Simulation summary

DFT-r2SCAN predicts that LiSrGdS3 (C2/m) has a b-axis electron effective mass of 0.31 m₀, an electron effective mass along c of 0.43 m₀ and an electron effective mass m* parallel to the reciprocal axis a* of 1.1 m₀.
r2SCAN+rVV10 predicts that KNaAuSb (Amm2) has an effective mass of electrons along the crystallographic a axis of 0.11 m₀, an electron effective mass along c of 0.51 m₀ and a b-axis electron effective mass of 0.56 m₀.
DFT-r2SCAN gives Cs2 O6 P2 Sr1 (#166) an electron eff. mass (ab plane) of 0.60 m₀ and an electron effective mass along c of 0.55 m₀.
r2SCAN+U gives Al1 O8 W3 (#2) a b-axis electron effective mass of 0.66 m₀, an electron effective mass at 18° from the a axis of 17 m₀ and an electron mass 17° off the ab-plane normal of 27 m₀.
r2SCAN+rVV10 gives C19H16AuClN2 (#9) an electron effective mass m_e* at 3° from c of 2.7 m₀, a m_n* at 3° to the bc-plane normal of 13 m₀ and a b-axis electron effective mass of 26 m₀.
r2SCAN+U predicts that CrGeVO6 (P42nm) has an electron eff. mass (ab plane) of 5.7 m₀ and an electron effective mass along c of 8.0 m₀.
r2SCAN+rVV10 predicts that Ir1 O8 S2 (#12) has an electron effective mass m_e* at 28° from c of 6.9 m₀, an electron effective mass m_e* at 11° to [101] of 10 m₀ and a b-axis electron effective mass of 19 m₀.
r2SCAN+rVV10 predicts that Br3 F1 Ge2 (#12) has a b-axis electron effective mass of 0.31 m₀, an electron effective mass m_e* at 2° to [10−1] of 0.98 m₀ and an electron mass 21° off the ab-plane normal of 1.4 m₀.
r2SCAN+rVV10 predicts that Ag1 La1 S2 Se1 Sr1 (#63) has an effective mass of electrons along the crystallographic a axis of 0.59 m₀, an electron effective mass along c of 1.5 m₀ and a b-axis electron effective mass of 2.1 m₀.
r2SCAN+rVV10 predicts that Br3 I1 Os1 (#9) has an effective electron mass along c* of 2.4 m₀, a b-axis electron effective mass of 4.5 m₀ and an effective mass of electrons along the crystallographic a axis of 14 m₀.
DFT-r2SCAN predicts that Al1 H6 Y1 (#166) has an electron eff. mass (ab plane) of 0.25 m₀ and an electron effective mass along c of 1.1 m₀.
r2SCAN+rVV10 gives C14H6Cl2F4N6 (P21/c) an electron mass 6° off the ab-plane normal of 12 m₀, a b-axis electron effective mass of 14 m₀ and an electron effective mass at 6° from the a axis of 39 m₀.